Calculated properties

With r2SCAN meta-GGA, we obtain for CsRhHgAs (space group P4/nmm) a magnetic moment of 0.00 μB/atom. With r2SCAN+rVV10, we obtain for CoCl2 (space group Pa-3) a ΔH_f of -0.93 eV atom⁻¹. As measured, CoCl2 (CdCl2 type, R-3m) has a formation enthalpy of -313 kJ/mol.